Mg3ZnSTe3 in #160; r2SCAN meta-GGA; formation energy: -1.03 eV per atom
Rb2Ca2SbBi in #99, +3% strain along [100], no Poisson relaxation; SevenNet-0 (machine-learned potential); energy relative to the unstrained cell: 3.310 meV/atom; uniaxial stress, positive in tension: 0.817 GPa